[r²SCAN] RaLa2FeS5 in I4/mcm, no. 140: DOS effective mass m_d* of the conduction band = 6.1 m₀, 300 K effective density of conduction-band states N_C = 3.8e+20 cm^-3, CB1–CB2 separation within the CBM spin channel = 0.00 eV, effective mass of holes = 2.6 m₀, density of states effective mass of holes = 5.9 m₀, valence band effective density of states N_v at 300 K = 3.6e+20 cm^-3
[r²SCAN+rVV10] Tl3Sm3HfS8 in R-3m, no. 166: DOS effective mass m_d* of the conduction band = 0.78 m₀, 300 K effective density of conduction-band states N_C = 1.7e+19 cm^-3, E_CB2 − E_CB1 = 0.47 eV, effective mass of holes = 0.41 m₀, density of states effective mass of holes = 0.47 m₀, valence band effective density of states N_v at 300 K = 8e+18 cm^-3
[r²SCAN+rVV10] Ba2PaP3 in C2/m, no. 12: DOS effective mass m_d* of the conduction band = 0.74 m₀, 300 K effective density of conduction-band states N_C = 1.6e+19 cm^-3, E_CB2 − E_CB1 = 0.33 eV, effective mass of holes = 1.1 m₀, density of states effective mass of holes = 1.6 m₀, valence band effective density of states N_v at 300 K = 4.9e+19 cm^-3
[r²SCAN+U] NaLi2CrCl6 in C2/c, no. 15: DOS effective mass m_d* of the conduction band = 11 m₀, 300 K effective density of conduction-band states N_C = 8.7e+20 cm^-3, CB1–CB2 separation within the CBM spin channel = 0.14 eV, effective mass of holes = 5.2 m₀, density of states effective mass of holes = 8.2 m₀, valence band effective density of states N_v at 300 K = 5.9e+20 cm^-3
[r²SCAN+rVV10] RbNpSe2 in R-3m, no. 166: DOS effective mass m_d* of the conduction band = 0.85 m₀, 300 K effective density of conduction-band states N_C = 2e+19 cm^-3, CB1–CB2 separation within the CBM spin channel = 0.50 eV, absolute energy difference between the majority- and minority-spin conduction band edges = 0.48 eV, effective mass of holes = 1.1 m₀, density of states effective mass of holes = 0.70 m₀
[r²SCAN] Cs5Au4Br in Immm, no. 71: DOS effective mass m_d* of the conduction band = 1.2 m₀, 300 K effective density of conduction-band states N_C = 3.5e+19 cm^-3, E_CB2 − E_CB1 = 0.09 eV, effective mass of holes = 1.1 m₀, density of states effective mass of holes = 2.0 m₀, valence band effective density of states N_v at 300 K = 7e+19 cm^-3
[r²SCAN+rVV10] C32H37BrO5 in P1, no. 1: DOS effective mass m_d* of the conduction band = 8.7 m₀, 300 K effective density of conduction-band states N_C = 6.4e+20 cm^-3, E_CB2 − E_CB1 = 0.05 eV, effective mass of holes = 33 m₀, density of states effective mass of holes = 11 m₀, valence band effective density of states N_v at 300 K = 9.2e+20 cm^-3
[r²SCAN+rVV10] C26H20N6 in P-1, no. 2: DOS effective mass m_d* of the conduction band = 7.2 m₀, 300 K effective density of conduction-band states N_C = 4.9e+20 cm^-3, E_CB2 − E_CB1 = 0.00 eV, effective mass of holes = 4.2 m₀, density of states effective mass of holes = 3.9 m₀, valence band effective density of states N_v at 300 K = 1.9e+20 cm^-3
[r²SCAN] Sr2Ti2SbAsOF2 in I4mm, no. 107: DOS effective mass m_d* of the conduction band = 1.0 m₀, 300 K effective density of conduction-band states N_C = 2.5e+19 cm^-3, CB1–CB2 separation within the CBM spin channel = 0.29 eV, effective mass of holes = 0.42 m₀, density of states effective mass of holes = 1.6 m₀, valence band effective density of states N_v at 300 K = 5.2e+19 cm^-3
[r²SCAN+rVV10] C20H22Br2I2N8O4S2 in P-1, no. 2: DOS effective mass m_d* of the conduction band = 7.7 m₀, 300 K effective density of conduction-band states N_C = 5.3e+20 cm^-3, E_CB2 − E_CB1 = 0.09 eV, effective mass of holes = 16 m₀, density of states effective mass of holes = 10 m₀, valence band effective density of states N_v at 300 K = 8.2e+20 cm^-3
[r²SCAN+rVV10] Rb3NdDy2S6 in C2/m, no. 12: DOS effective mass m_d* of the conduction band = 1.3 m₀, 300 K effective density of conduction-band states N_C = 3.9e+19 cm^-3, E_CB2 − E_CB1 = 0.39 eV, effective mass of holes = 0.89 m₀, density of states effective mass of holes = 1.8 m₀, valence band effective density of states N_v at 300 K = 5.9e+19 cm^-3
[r²SCAN] YAlF6 in Fm-3m, no. 225: DOS effective mass m_d* of the conduction band = 0.63 m₀, 300 K effective density of conduction-band states N_C = 1.2e+19 cm^-3, E_CB2 − E_CB1 = 0.81 eV, effective mass of holes = 4.4 m₀, density of states effective mass of holes = 19 m₀, valence band effective density of states N_v at 300 K = 2.1e+21 cm^-3